Computed values

When Co2Ni (Cmcm) is calculated with r2SCAN meta-GGA, the modulus of elasticity in shear is 109 GPa and the modulus of elasticity is 282 GPa.